[r2SCAN] CsCaYF₆ (cesium calcium yttrium fluoride) (Imma, orthorhombic): ΔE_hull = 92 meV atom⁻¹, E_coh per atom = 5.34 eV per atom, density ρ = 3.18 g/cm³
[r2SCAN+rVV10] Y₃InTe₂ (yttrium indium telluride) (Immm, orthorhombic): calculated band-gap energy = 0.00 eV
[r2SCAN+U] FrUCl₆ (francium uranium chloride) (R3̄m, rhombohedral): electron effective mass for density of states calculations = 11 m_0, 300 K effective density of conduction-band states NC = 9.6e+20 per cm³, energy difference from the first conduction band to the next with the same spin = 0.00 eV, hole density-of-states effective mass = 26 m_0, effective density of states for holes at room temperature = 3.3e+21 per cm³, spacing between the uppermost valence band and the next one of like spin = 0.04 eV
[r2SCAN] Mn4ZnGa3 (Pmmm): electron occupation of the 3d subshell per manganese atom = 5.7, DOS-weighted average of E − EF over occupied Mn 3d states = -2.54 eV, electron occupation of the 3d subshell per zinc atom = 9.9, DOS-weighted average of E − EF over occupied Zn 3d states = -7.48 eV, electron occupation of the 4s subshell per gallium atom = 1.2, DOS-weighted average of E − EF over occupied Ga 4s states = -7.06 eV
[r2SCAN+rVV10] Zn₂MnTe₃ (zinc manganese telluride) (Cc, monoclinic): zz component of the Mn electric-field-gradient tensor in its principal axis system = 0.27 ×10²¹ V/m², η of the EFG at Mn = 0.68, Mn NQCC (absolute value) = 2.13 MHz, highest NQR transition frequency for Mn = 0.595 MHz
[r2SCAN] AlRhO4 (I41md): total magnetic moment per atom = 0.00 μB/atom
[r2SCAN+rVV10 shifted to the HSE06 gap] Tl₄ScPu₃S₈ (thallium scandium plutonium sulfide) (R3̄m, rhombohedral): refractive index at 589 nm (E ⊥ c) = 3.03, index of refraction for c-polarized light (589 nm) = 2.71
[r2SCAN] L21 AlTaRu₂: calculated SOC-corrected band gap = 0.00 eV
[r2SCAN] Y5Ru2Sn (I4/mcm): electron occupation of the 4d subshell per yttrium atom = 1.9, DOS-weighted average of E − EF over occupied Y 4d states = -1.91 eV, electron occupation of the 4d subshell per ruthenium atom = 7.6, DOS-weighted average of E − EF over occupied Ru 4d states = -1.90 eV, electron occupation of the 5s subshell per tin atom = 1.4, DOS-weighted average of E − EF over occupied Sn 5s states = -7.65 eV
[r2SCAN+rVV10] Sr₂Sb (strontium antimonide) (I4/mmm, tetragonal): absorptance averaged over the solar spectrum in the opaque limit = 70 %, visible light transmission (VLT) through a 10 nm film = 56 %, spectral extent of optical hyperbolicity = 0.13 eV, interband ε2 averaged over 800–2500 nm = 3.2
[r2SCAN shifted to the HSE06 gap] Fe₂Cu₂Sr₃O₅S₂ (I4/mmm, tetragonal): static refractive index n(0) = 2.34, clamped-ion dielectric permittivity ε(∞) = 5.46, refractive index at a wavelength of 589 nm = 2.48, birefringence Δn at long wavelengths = 0.050, Δn(589 nm) = 0.059, photon energy at which the direct absorption coefficient reaches 1 μm⁻¹ = 2.57 eV
[r2SCAN shifted to the HSE06 gap] RbBaCoH6 (F-43m): static refractive index n(0) = 1.78, clamped-ion dielectric permittivity ε(∞) = 3.18, refractive index at a wavelength of 589 nm = 1.82, Abbe value = 34, photon energy at which the direct absorption coefficient reaches 1 μm⁻¹ = 4.43 eV, calculated absorption edge offset above Eg = 0.19 eV
[HSE06] PrCeO₂Te (I4mm, tetragonal) (remark: 4f levels left out): calculated band-gap energy = 2.47 eV
[r2SCAN+rVV10] C₁₀H₁₈Cu₂N₄O₁₀ (P1̄, triclinic): dNN(H–O) = 0.97 Å, dNN(N–H) = 1.02 Å, dNN(H–C) = 1.08 Å, dNN(C–O) = 1.24 Å, first-neighbor distance r(C–C) = 1.39 Å, dNN(Cu–O) = 1.95 Å
[HSE06] Cs2Hg2GeBr4 (I4/mmm): calculated lowest direct bandgap = 0.61 eV, calculated SOC-corrected band gap = 0.14 eV, calculated direct gap Eg,dir with spin-orbit coupling included = 0.52 eV
[r2SCAN] Mg₂ZnIn intermetallic (P4/mmm, tetragonal): σ_abs/V for a small spherical nanoparticle in water at λ = 400–700 nm = 6.0 μm²/μm³, σ_abs/V for a small spherical nanoparticle in water at λ = 700–1350 nm = 2.8 μm²/μm³